Formula  Case  Functional  Remark  Result
SiH2* → SiH* + H* on the Si-terminated tetragonal MoSi2(112) surface  -  optB88-vdW//rev-vdW-DF2  the same calculation in rev-vdW-DF2 missed its lab check; the surface itself rearranges; no saddle, as the path falls straight to the products  Ea along the proposed path (from the adsorbed reactant) 0.69 eV
surface step Ir(C2H4)(ads) → Ir(ads) + C2H4(ads) on IrAl(110) with mixed Al/Ir termination  -  rev-vdW-DF2  this method missed its lab check; no saddle was found on the path  Ea along the proposed path (from the adsorbed reactant) 1.11 eV
the reaction Ru(CH3NC(CH3)NCH2)(Me-amd)(CO)2* → Ru(Me-amd)(CO)2* + CH3NC(CH3)NCH2* on Ru(0001)  Me-amd: N,N'-dimethylacetamidinate  optB88-vdW//rev-vdW-DF2  the same calculation in rev-vdW-DF2 missed its lab check; the barrier may be far too high, as the path may not begin at the reactant's lowest pose; no saddle, as the path falls straight to the products  Ea along the proposed path (from the adsorbed reactant) 0.35 eV
*Mo(CH3) → *Mo + *CH3 on Mo(321)  -  rev-vdW-DF2  this method missed its lab check; no saddle, as the path falls straight to the products  Ea along the proposed path (from the adsorbed reactant) 0.06 eV
the reaction AlH2F* → AlHF* + H* on W(110)  -  optB88-vdW//rev-vdW-DF2  the same calculation in rev-vdW-DF2 missed its lab check; no saddle, as the path falls straight to the products  Ea along the proposed path (from the adsorbed reactant) 0.04 eV; maximum energy along the proposed reaction path, relative to the gas-phase reactant -3.13 eV
fragmentation of surface-bound Mo(HF)NF into surface-bound MoNF and HF on the (001) face of beta-Mo2N terminated by molybdenum and nitrogen  -  r²SCAN+rVV10//rev-vdW-DF2  the same calculation in rev-vdW-DF2 missed its lab check; no saddle, as the path falls straight to the products  Ea along the proposed path (from the adsorbed reactant) 0.10 eV
the reaction NO* → N* + O* on Ir(211)  -  r²SCAN+rVV10//rev-vdW-DF2  the same calculation in rev-vdW-DF2 missed its lab check; a much lower path may exist; no saddle was found on the path  Ea along the proposed path (from the adsorbed reactant) 1.02 eV
reaction Co(cyclo[C(CHCH3)CHCHCHCH])(EtCp)* → Co(EtCp)* + cyclo[C(CHCH3)CHCHCHCH]* on Al/Co-terminated CoAl(110)  -  r²SCAN+rVV10//rev-vdW-DF2  the same calculation in rev-vdW-DF2 missed its lab check; the energy of spin polarization is rev-vdW-DF2's; may be too high, as its change with spin is borrowed; no saddle, as the path falls straight to the products; the slab's lower magnetic state isn't used  Ea along the proposed path (from the adsorbed reactant) 0.07 eV